SiHCl₃* dissociation into SiHCl₂* and Cl* on the Si-terminated (112) surface of tetragonal MoSi₂ with 14.5 preadsorbed F atoms per nm², 1.24 nm² of surface per periodic cell by RPBE//rev-vdW-DF2 (remark: not checked against measurements; the surface itself rearranges; the layer rearranges into a higher form than its reference, and a lower one may exist; an adsorbed state may be short-lived; the layer has a lower arrangement that the search missed; may include a further rebuilding of the surface) → reaction energy relative to isolated adsorbed species, without coadsorbate interactions 1.56 eV
SiH₃–Cl bond-breaking step SiH₃Cl* → SiH₃* + Cl* on Si-terminated t-WSi₂(112) with 4.8 CH₃ nm⁻² preadsorbed, 1.24 nm² of surface per periodic cell by r2SCAN+rVV10//rev-vdW-DF2 (remark: not checked against measurements) → reaction energy relative to isolated adsorbed species, without coadsorbate interactions 0.33 eV
the reaction N2O* → N2* + O* on Rh(111) precovered with 1.9 (Cp) per nm², 1.57 nm² cell by RPBE//rev-vdW-DF2 (remark: not checked against measurements) → reaction energy relative to isolated adsorbed species, without coadsorbate interactions -2.35 eV
reaction Co(EtCp)2* + H* → Co(EtCp)* + EtCpH* on Co(0001), EtCpH: 1-ethylcyclopentadiene by optB88-vdW//rev-vdW-DF2 (remark: this method puts whole depositions too far uphill) → reaction energy relative to isolated adsorbed species, without coadsorbate interactions -0.73 eV